At the SevenNet-l3i5 (machine-learned potential) level, ordered In0.6Ga0.4Sb (No. 119) (remark: without LO-TO splitting) shows a highest optical phonon frequency at Γ of 181 cm^-1.